Simulation summary

r2SCAN+U, scaled to measurement predicts that β-NaCaAlF<sub>6</sub> has a r2SCAN+U-derived photon energy of Mn(II) emission of 2.38 eV.
r2SCAN+U, scaled to measurement predicts that CdSnBr4 (space group C2/m) has a r2SCAN+U-derived photon energy of Mn(II) emission of 1.93 eV.
r2SCAN+U, scaled to measurement gives cubic Mg<sub>3</sub>CdS<sub>4</sub> (space group P-43m) a r2SCAN+U-derived photon energy of Mn(II) emission of 2.30 eV.
r2SCAN+U, scaled to measurement gives zincblende ZnS (space group F-43m) a r2SCAN+U-derived photon energy of Mn(II) emission of 2.21 eV.